{"formula": "amorphous In-Ga-Zn oxide (In:Ga:Zn = 1:2:1)", "case": "Ga atom (bonded to 4 O and 1 H; to 4 O without the defect; 1.88 Å from the defect) at interstitial H (charge -1; as H on metal; nearest metals Zn at 1.7 Å, Ga at 1.9 Å, Zn at 2.4 Å, Ga at 2.5 Å and In at 3.4 Å)", "xc": "LAK on r2SCAN geometries", "remark": "such values missed their lab check; a learned potential made the glass; usually not the lowest form at this charge", "gallium-71 quadrupolar coupling C_Q [MHz]": -20.9}
{"formula": "amorphous gallium zinc oxide with an atomic Ga:Zn ratio of 5:1", "case": "O atom (bonded to 3 Ga; 3.57 Å from the defect) at an O vacancy (charge +2; the missing O was bonded to 3 Ga; nearest metals Ga at 2.0 Å, Ga at 2.2 Å, Ga at 2.2 Å, Ga at 3.1 Å and Ga at 3.6 Å)", "xc": "DFT-r2SCAN", "remark": "such values missed their lab check; a learned potential made the glass", "¹⁷O quadrupole coupling constant (C_Q) [MHz]": 5.82, "electric field gradient asymmetry parameter": 0.19}
{"formula": "non-crystalline Si2N2O with functional groups at areal densities of 1.7 nm⁻² (NH2), 3.4 nm⁻² (OH) and 3.4 nm⁻² (NH)", "case": "etch step (*N)(*O)2Si(NH2) + HF(g) + NH3(g) → (*N)(*O)SiF(NH2) + *OH + NH3(g) (HF breaking the Si-O back bond, with NH3 as the proton's relay), at the Si that starts bonded to O at 1.63, O at 1.64, N at 1.71 and N at 1.72 Å, whose 1.63 Å bond breaks, 1.18 nm² cell", "xc": "r2SCAN+rVV10", "remark": "its edge-sharing tetrahedra may be unusually reactive; one patch of a glass that a learned potential made; one site of one small amorphous model; the surface is metastable, as it has a lower form", "new Si-F bond length in the product [Å]": 1.59, "new O-H bond length in the product [Å]": 0.97}
{"formula": "Au at an Ta site in a-Ta40W35Si25", "case": "mean over sites", "xc": "RPBE on r2SCAN geometries", "remark": "not checked against measurements; a learned potential made the glass; only 2 sites gave a value", "E_sub with μ_Au and μ_Ta set to the bulk elements [eV]": 1.18}